Simulation summary

Rh-Al compound Rh₃Al (I4/mmm) by r²SCAN → resistivity–mean free path product along the worst axis 17.9 ×10⁻¹⁶ Ω m²